Simulation summary

Crystal & Space group & Case & Functional & Result \\
\hline
Fe$_{3}$PtNi$_{2}$ & - & (110) film, around 7 Å in thickness, indices relative to the ordered structure's axes & HISS & computed band gap E$_{g}$ 0.00 eV \\
Sm$_{2}$CN$_{2}$O$_{2}$ & P$\bar{3}$m1 & - & r2SCAN meta-GGA & magnetic moment per atom 1.43 Bohr magnetons per atom \\
Ba$_{3}$Au$_{4}$Cu$_{2}$ & C2/m & lithium substitutional on copper, 1 out of 6 & HSE06 hybrid DFT & density of electronic states g(E) within roughly 0.4 eV on either side of the Fermi level 0.357 states/eV per atom \\
VPd & P4/mmm & - & r2SCAN meta-GGA & Debye temperature from elastic constants 449.9 K \\
PtPdTe2Se2 & P21/c & (010) surface, 16.3 Å film & r2SCAN meta-GGA & work function Φ 5.01 eV \\
Na$_{5}$NpO$_{6}$ & C2/m & - & TASK & computed largest gap near E$_{F}$ 1.661 eV; computed E$_{LUMO}$ − E$_{HOMO}$ 1.661 eV \\
(10$\bar{1}$0)-oriented TiMnGaC surface & P6$_{3}$mc & 10.2 Å thick film & DFT (PBEsol) & surface energy per unit area 2.68 J/m2 \\
Al3AsSb2 & P63mc & - & DFT (PBEsol) & average volume per atom 27.1 Å³/atom \\